First-principles data

## SiMe3(NMe2) adsorbed on fluorinated wurtzite ZnO(0001), with 5.6 bridging F per nm², coverage 0.92 per nm², intact
ωB97M-V//r²SCAN+rVV10 results
remark: not checked against measurements; the slab has an unscreened polarization field; a bond of the surface opens
electronic adsorption energy ΔE_ads, exothermic negative: -1.47 eV

## fluorinated MgO(111), with 13.1 F per nm², reaction Mg(CH3)* + F* + CH4(g) → Mg(CH3)2* + HF(g) at a top Mg atom (originally bonded to 3 O and 3 F), 1.22 nm² cell
HSE06-D3(BJ)//r²SCAN+rVV10 results
remark: not checked against measurements
reaction energy of ligand uptake: 3.08 eV